When SnTiS3Se (space group P3m1) is calculated with PBE+D3(BJ), the lattice constant a is 3.559 Å, the lattice constant c is 11.56 Å, the density is 4.475 g/cm³ and the mean distance to the nearest neighbour is 2.517 Å.